- MgCd₂O₃ in Cc, conduction electrons: HSE06 + spin-orbit coupling peak thermoelectric power factor per relaxation time at 300 K 2.1 ×10¹⁰ W/(m K² s), peak thermoelectric power factor per relaxation time at 600 K 5.8 ×10¹⁰ W/(m K² s), peak thermoelectric power factor per relaxation time at 900 K 10 ×10¹⁰ W/(m K² s)